First-principles data

At the PET-OMat-S (machine-learned potential) level, Rh substituting for Hf in cubic Hf3N4 [I-43d] (1 in 12) shows a substitution energy of 6.2 eV. According to DFT-LDA, a Zn(Nb) center in L12 NbRu3 (1 in 8) (remark: doubtful: it includes the strain energy of another functional's geometry) has a substitution energy of 1.6 eV. According to DFT (r2SCAN), a (11-20) film of BaRhTeO6 (about 8 Å thick (on the ordered crystal's own axes), with S for the outermost O) has a WF of 5.7 eV. At the DFT (PBEsol) level, an In(Al) center in intermetallic Hf3Rh2Al3 [P-62m] (1 in 9) shows a DOS within ~0.4 eV of E_F of 0.503 states/eV per atom. At the DFT (r2SCAN) level, a Se(S) center (site 1 of 3) in barium cadmium sulfide (Ba2CdS3) [Pnma] (1 in 24) shows a calculated largest energy gap near the Fermi level of 2.611 eV and a calculated energy gap between occupied and unoccupied states of 2.611 eV. According to PET-MAD-S 1.6 (machine-learned potential), barium indium phosphide (BaIn2P2) [C2/m] has a G_Hill of 32.16 GPa, a Young's modulus (Voigt–Reuss–Hill average) of 79.93 GPa, a ν_VRH of 0.243, a longitudinal wave velocity of the polycrystalline aggregate of 4.320 km s⁻¹, a transverse elastic wave velocity in the polycrystal of 2.518 km s⁻¹ and a Debye temperature from elastic constants of 273.6 K. According to hybrid DFT (HSE06), the (001) face of BrCsO4 [I41/amd] (18.5 Å film) has an E_surf of 0.1 J m⁻². At the hybrid DFT (HSE06) level, the (100) face of strontium lanthanum nickel oxide (SrLaNiO4) [I4mm] (9.5 Å film) shows a WF of 4.3 eV. At the DFT (PBEsol) level, a Pb(Ge) center (site 2 of 2) in strontium calcium rhodium germanide (SrCaRh2Ge2) [P4mm] (25% Pb) shows a DOS within ~0.4 eV of E_F of 0.604 states/eV per atom. At the DFT (PBEsol) level, W substituting for Al (15-fold site) in Fe3Al2Si3 [P-1] (1 in 8) shows a net magnetic moment of the simulation cell (spin only) of 1 Bohr magnetons and a largest local spin magnetic moment μ_spin of 0.218 Bohr magnetons. According to r2SCAN+SOC, SbSc3Se2 [C2/c] has a DOS within ~0.4 eV of E_F of 0.555 states/eV per atom. According to DFT (PBEsol), lanthanum aluminum germanide (La3Al2Ge4) [C2/m] has a heat of formation of -0.7 eV per atom. According to r2SCAN0, a B(Ge) center in lithium niobate-type GeO3Zn (1 in 8) has a calculated energy gap between occupied and unoccupied states of 0.000 eV, a net magnetic moment of the simulation cell (spin only) of 1 Bohr magnetons and a largest local spin magnetic moment μ_spin of 0.184 Bohr magnetons. At the MS-B86bl level, the (100) surface of BaAgInP2 [C2/m] (12.9 Å film) shows an E_vac − E_VBM of 3.4 eV. At the DFT (r2SCAN) level, a Nb(Mo)^0 center in niobium molybdenum selenide (Nb2MoSe6) [P-1] (36-atom cell) shows a DOS within ~0.4 eV of E_F of 0.336 states/eV per atom. According to HSEsol, a H(i)^0 center in intermetallic SrGa6 [P4/mmm] (28-atom cell) has a DOS within ~0.4 eV of E_F of 0.260 states/eV per atom. At the DFT (PBEsol) level, Ge3Pd3SiZr [Pm] shows a DOS within ~0.4 eV of E_F of 0.459 states/eV per atom. According to HSE03, the (100) face of manganese boride (Mn3B4) [Immm] (7.3 Å film) (remark: doubtful: it includes the strain energy of another functional's geometry) has an E_surf of 2.7 J m⁻². According to DFT (PBEsol), a V(Ni)^0 center (site 2 of 2) in nickel indium antimonide (Ni6InSb) [P-6m2] (24-atom cell, from the pure elements) has a defect formation energy of 0.8 eV. At the hybrid DFT (HSE06) level, the (10-10) face of BP2Ti6 [P-62m] (22.6 Å film) shows a WF of 3.7 eV. At the optPBE-vdW level, a V(Cu)^0 center (site 1 of 4) in copper indium silicide (Cu6InSi) [Pmm2] (32-atom cell, from the pure elements) (remark: doubtful: it includes the strain energy of another functional's geometry) shows a defect formation energy of 0.3 eV. According to hybrid DFT (HSE06), the (10-11) surface of CoAs2O6 [P-31m] (9.1 Å film) (remark: not the ground state) has a magnetic moment per atom of 0.3 μB per atom. At the hybrid DFT (HSE06) level, the (001) face of intermetallic InSn2 [I4/mmm] (22.1 Å film) shows a WF of 4.1 eV. At the EAM (force field) level, intermetallic Ta3W5 [Im-3m] shows a volume of 17 Å3/atom.